Simulation summary

Compound	Space group	Case	Theory	Remark	Semilocal IP [eV]	Electron affinity (semilocal DFT) [eV]
F6GaTl	R-3, #148	(01-15)-oriented surface	r2SCAN+rVV10	about 0.8 eV less on a face of like energy	11.06	7.45
ordered Hf0.5Zr0.5O2	P21/c, #14	(12-1)-oriented surface, against: InP	r2SCAN meta-GGA	-	7.46	3.07
AlCl4I3Sn2	P-3, #147	(0001)-oriented surface	r2SCAN+rVV10	-	6.86	5.24
KGaO2 (potassium metagallate)	I-42d, #122	(110)-oriented surface, against: CdTe	r2SCAN+rVV10	-	5.93	2.31
O2RbSc	P63/mmc, #194	(0001)-oriented surface	r2SCAN+rVV10	-	1.36	-2.62
AlAs2Cs2Na	Ibam, #72	(010)-oriented surface	r2SCAN+rVV10	-	1.63	-0.11
Ca2NF	I41/amd	(101) surface	r2SCAN meta-GGA	about 0.7 eV more on a face of like energy	2.13	-0.08
RaGe2O5	Cmce	(001) surface	r2SCAN meta-GGA	-	4.62	1.97
AlGaO6Tb2	P21/c, #14	(100)-oriented surface, against: GaN	r2SCAN meta-GGA	4f levels left out	6.84	0.96
Ho2SrTe4	Pnma, #62	(100)-oriented surface, against: TiO2	r2SCAN+rVV10	4f levels left out	4.48	3.41
O12ReTe2V	P21, #4	(100)-oriented surface	r2SCAN+rVV10	about 0.3 eV more on a face of like energy; a learned potential puts a cut that couldn't be used 0.13 J/m² lower	9.09	7.11
AgRbTe	P4/nmm, #129	(001)-oriented surface	r2SCAN+rVV10	-	2.18	0.85
As10Cs10Mg7Zn3	C222, #21	(001)-oriented surface	r2SCAN+rVV10	-	1.36	0.19
Nb3O9Rb	C2/m, #12	(100)-oriented surface	r2SCAN meta-GGA	-	4.57	2.15
Mg2ScO2(BO3)	Pbam	(201) surface	r2SCAN meta-GGA	-	6.33	1.06
Cs2CuLiTe2	Ibam, #72	(010)-oriented surface	r2SCAN+rVV10	-	1.71	0.28
LaNbO4	I41/a	(001) surface, against: InP	r2SCAN meta-GGA	-	7.34	2.67
MgNiO3	R-3, #148	(0001)-oriented surface	r2SCAN+rVV10	-	8.17	6.54
Ca2HfO4	Pbam, #55	(111)-oriented surface	r2SCAN meta-GGA	-	5.24	0.88
Cs2Li2SSe	Pmma, #51	(110)-oriented surface, atoms: as cut	r2SCAN meta-GGA	-	4.24	1.33
O5SeSn	C2/c, #15	(110)-oriented surface	r2SCAN+rVV10	-	9.43	6.81
Ga(OH)2F	C2	(201) surface, against: InP	r2SCAN+rVV10	a learned potential puts a cut that couldn't be used 0.16 J/m² lower	8.45	3.86
AgNbO3 (silver niobate)	R-3, #148	(0001)-oriented surface, against: water	r2SCAN+rVV10	-	5.47	2.81
α-magnesium orthosilicate	-	(100)-oriented surface	r2SCAN+rVV10	-	5.73	0.06